DFT results

compound & space group & functional & lattice constant a [Å] & lattice constant c [Å] & density [g/cm³] & mean distance to the nearest neighbour [Å] \\
\hline
CuAl7 & R-3m, no. 166 & PBE & 2.855 & 53.81 & 3.311 & 2.750 \\
MoSeTe & P63mc, no. 186 & r2SCAN+D3(BJ) & 3.418 & 13.50 & 7.358 & 2.597 \\